DFT results

When LaAgOSe (space group #129) (uniaxial strain ∥ [001]: -1%) is calculated with vdW-DF2, the energy relative to the unstrained cell is 0.401 meV/atom and the uniaxial stress, positive in tension is -0.541 GPa.